Simulation summary

formula, case, functional, remark, result
SiO2(101) surface in the α-cristobalite phase with a silanol number of 4.9 OH/nm² (single silanols), "etch step (*O)3SiF + HCl(g) + NH3(g) → (*O)2SiClF + *OH + NH3(g) (HCl breaking the Si-O back bond, with NH3 as the proton's relay), in-plane cell area of 1.63 nm²", rev-vdW-DF2//r²SCAN+rVV10, not checked against measurements; a proton is already shared or passed in the adsorbed state, energy of co-adsorption of both molecules prior to reaction (exothermic negative) -1.88 eV
(0001) surface of β-Si3N4 covered with NH2 (6.0 nm⁻²) and NH (6.0 nm⁻²), "reaction N-Ti(NMe2)3* + NH3 + NH3 → N-Ti(NH2)(NMe2)2* + HNMe2 + NH3 (co-reactant's ligand exchange; following N-H* + Ti(NMe2)4 → N-Ti(NMe2)3* + HNMe2; the grafted Ti is bonded to one NH of the surface), simulation cell of area 1.50 nm²", HSE06-D3(BJ)//r²SCAN+rVV10 with a ωB97M-V cluster correction, not checked against measurements, "co-adsorption energy, both molecules, before reaction (negative = bound) -0.64 eV; overall reaction energy ΔE (isolated reactants → isolated products) 0.03 eV; ΔE_rxn from separated reactants to products still adsorbed on the surface -0.28 eV; desorption energy of both gaseous products 0.31 eV"